| Compound | Space group | System | Method | Remark | Result |
|---|---|---|---|---|---|
| diamond cubic Si | Fd-3m | interstitial N, charge +1, C2v symmetry, local vibrational mode: the 2nd highest of 2 | r²SCAN | - | harmonic wavenumber shift Δν for ¹⁵N-for-¹⁴N substitution at the defect's nitrogen atom -21.7 1/cm |
| glassy ZrO₂ | - | reaction Zr-O + H2O → Zr-OH + H-O of one molecule with one Zr-O bond, in the reaction product formed at one typical 2.02 Å bond, where the attacked Zr had 7 O ligands and the departing O bound 3 Zr at 107° and 145° to that bond | r2SCAN+rVV10 | a learned potential made the glass; other bonds change too; the attacked bond doesn't fully break | interatomic distance from the attacked Zr center to the leaving-group O 2.03 Å; distance of the molecule's oxygen atom from the attacked zirconium atom 2.32 Å; O(molecule)–H(transferred) distance 3.26 Å; distance of the transferred hydrogen atom from the leaving oxygen atom 1.00 Å |
| alpha-Al2O3 | R-3c | As on Al's site, charge -3, spin 1/2, about C1 symmetry, nucleus: Al with 6 O at 1.85 to 2.02 Å, 2.67 Å from the atom with the most spin | HSE | this charge is never the stable one; the sign means little, as η is near 1 | ²⁷Al quadrupolar coupling constant 3.56 MHz; asymmetry parameter η 0.91 |
| ZrO₂:Ge (18.8 cat%) in the monoclinic P21/c phase | - | fully relaxed Zr₂₆Ge₆O₆₄ supercell, one special quasi-random structure | HSE | the monoclinic phase is strongly distorted | εr^S (static, mean) 18.9; minimum principal static dielectric constant (clamped, constant strain) 15.5; intermediate principal value of the clamped static dielectric tensor 18.5; maximum principal static dielectric constant, strain-clamped 22.7 |
| thermal ALD of Ir on Ir(111) using CpIr(1,3-butadiene) and H₂O₂ | - | doses: 10 Pa for 2 s then 100 Pa for 10 s, with 5 s purges | a mean-field microkinetic model on rev-vdW-DF2 (worse than guessing on published processes) | this model missed its lab check; the model has no sink for the precursor's carbon, so any that stays limits growth; rests on which adsorbates are assumed to crowd each other; the precursor may go on decomposing, so the real window may end far lower; the film may be impure | ALD window start temperature (temperature scan 50 to 400 °C) 300 °C |
| β-silicon nitride | P6₃/m | tin atom occupying a silicon lattice site (Sn_Si), 1e20 neutral defects per cm³ at 300 K, in the relaxation time approximation | HSE06 (partly with r2SCAN force constants) + T-matrix and Boltzmann transport | the same calculation in r2SCAN missed its lab check; may not be converged in the phonon mesh; this method makes the pure crystal's conductivity far too high | upper cutoff frequency for 50% of the cumulative phonon thermal conductivity 2.9 THz; phonon mean free path (MFP) at which cumulative κ reaches 50% of the total 110 nm |
| amorphous TiO2 with 4.1 OH per nm² | - | reaction O-H* + HfCl4 → O-HfCl3* + HCl at a full inhibitor layer of 3-hexyne (bound by hexyne + H* → C6H11*; 2.7 per nm²), 1.46 nm² cell | rev-vdW-DF2//r2SCAN+rVV10 | not checked against measurements; one patch of a glass that a learned potential made | ΔE, separated reactants → adsorbed products -0.77 eV |
| perovskite LaScO3 | - | (001) film at -3% biaxial strain, space group P21/m | r2SCAN+rVV10 | not checked against measurements | mean bond distance around La 2.498 Å; minimum first-shell bond length R_min of La 2.347 Å; ECN of La 6.7; maximum deviation of lanthanum from its ideal crystallographic position 0.26 Å; mean bond distance around Sc 2.070 Å; minimum first-shell bond length R_min of Sc 2.037 Å |
| reaction Ru(CH2CHCHCH)(PhEt)* → Ru(PhEt)* + CH2CHCHCH* on Ru(10-11) | - | PhEt: ethylbenzene | harmonic transition-state theory on optB88-vdW//rev-vdW-DF2 | the same calculation in rev-vdW-DF2 missed its lab check on barriers; the saddle has no imaginary mode on a rigid slab; the barrier may be too low, as DFT didn't follow the whole path | log10 of the forward rate constant in s⁻¹ at 200 °C 9.4; log10 of the forward rate constant in s⁻¹ at 300 °C 10.1; log10 of the forward rate constant in s⁻¹ at 400 °C 10.5; common logarithm of the rate constant of the back reaction in s⁻¹ per site, at 300 °C and unit coverages 6.2 |
| the gas-phase dissociative electron attachment e⁻ + Mo(NMe2)2 → Mo(NMe2)⁻ + NMe2 | - | - | ωB97M-V//ωB97X-D3(BJ) | not checked against measurements | reaction threshold energy from thermochemistry at 0 K 2.46 eV |
| a-HfO₂ with a surface OH coverage of 6.7 per nm² | - | bis(cyclopentadienyl)dimethylhafnium adsorbed on a full inhibitor layer of trimethoxy(propyl)silane (bound by Si(nPr)(OMe)3 + H* → SiC5H13O2* + CH4O; 2.5 per nm²), surface cell area 1.19 nm², p = 10 Pa | transition-state theory on r2SCAN+rVV10 | not checked against measurements; one patch of a glass that a learned potential made; with estimated vibrations | log10 θ_mol,eq (fractional, non-reactive) at 250 °C -8.4 |
| rhodium aluminide (RhAl) | Pm3̄m | unsupported (110) film with a thickness of 0.21 nm, made, thickness of 1 atomic plane | r²SCAN | this method missed its lab check on elements' work functions; magnetic here, unlike the bulk, perhaps spuriously | Φ 4.76 eV |
| precursor complex in the gas-phase ligand metathesis of NbF₅ with SiH₂Cl₂ giving NbHF₄ and SiHCl₂F | - | spin-zero state | PW6B95-D3(BJ)//ωB97X-D3(BJ) | not checked against measurements | enthalpy relative to the separated reactants at 298 K -23.9 kJ/mol |
| C grain-boundary diffusion in fcc Ag along the Σ5 (310)[001] symmetric tilt boundary | - | - | RPBE | the same calculation in r2SCAN missed its lab check | segregation energy relative to the most stable site in bulk Ag (negative = favourable) -0.39 eV |
| reaction H2O* + O* → 2 OH* on Ni/Si-terminated NiSi(010) (axes b < a < c) | - | - | rev-vdW-DF2 | not checked against measurements | ΔEr (each adsorbed species calculated separately) -0.56 eV |
| reaction NbH(Cp)* → NbH* + (Cp)* on Si-terminated NbSi2(10-12) | - | - | harmonic transition-state theory on optB88-vdW//rev-vdW-DF2 | the same calculation in rev-vdW-DF2 missed its lab check on barriers; no saddle, and the path may rise further | log10 of the forward rate constant in s⁻¹ at 200 °C -14.2; log10 of the forward rate constant in s⁻¹ at 300 °C -9.6; log10 of the forward rate constant in s⁻¹ at 400 °C -6.3 |